Computed values

zirconium silicon sulfide (ZrSiS) (P4/nmm), (001) surface by PET-MAD => adsorption energy of whole NH3 by a learned potential, which relaxed the structures -0.64 eV